Calculated properties

crystal, system, theory, remark, length of the shortest nickel–silicon bond [Å], largest bonded Ni–Si distance [Å], Ni–O(ads) bond length [Å]
"bare NiSi (010) substrate (Pnma axes, b < a, c)", "surface Ni atom (bonded to 4 Si, and to O of the adsorbate; 0.2 Å above the adsorbate-free surface's top heavy atom) beside intact adsorbed Ti(OiPr)4, areal coverage of 0.44 per square nanometer", r²SCAN+rVV10, "the thin slab distorts; the surface is metastable, as it has a lower form; partly dissociated, with a bond stretched by over 18%", 2.25, 2.36, 2.01